Simulation summary

tetragonal SnTiMg2 (P4/mmm) by DFT-r2SCAN => average Bader charge of Mg 1.35 e, average Bader charge of Ti -0.08 e, average Bader charge of Sn -2.61 e
monoclinic NaFe(SO4)F·2H2O (P2_1/m) by r²SCAN+U => average Bader charge of Na 0.91 e, average Bader charge of Fe 1.57 e, average Bader charge of H 0.63 e, average Bader charge of S 4.06 e, average Bader charge of O -1.38 e, average Bader charge of F -0.82 e
hexagonal Zn6Sc2Y (P6/mmm) by DFT-r2SCAN => average Bader charge of Y 1.59 e, average Bader charge of Sc 1.54 e, average Bader charge of Zn -0.78 e
Sr2NiGa2 (C2/m) by DFT-r2SCAN => average Bader charge of Sr 1.28 e, average Bader charge of Ni -0.87 e, average Bader charge of Ga -0.85 e
trigonal BaNaAsF6 (P312) by DFT-r2SCAN => average Bader charge of Na 0.90 e, average Bader charge of Ba 1.76 e, average Bader charge of As 2.03 e, average Bader charge of F -0.78 e
Ni2RhP (Cmcm) by DFT-r2SCAN => average Bader charge of Ni 0.16 e, average Bader charge of Rh -0.09 e, average Bader charge of P -0.24 e
monoclinic GaCaBa (C2/m) by DFT-r2SCAN => average Bader charge of Ba 0.86 e, average Bader charge of Ca 1.06 e, average Bader charge of Ga -1.92 e
monoclinic VNp2Cs2Se6 (C2/m) by r²SCAN+rVV10 => average Bader charge of Cs 0.80 e, average Bader charge of Np 1.88 e, average Bader charge of V 1.31 e, average Bader charge of Se -1.11 e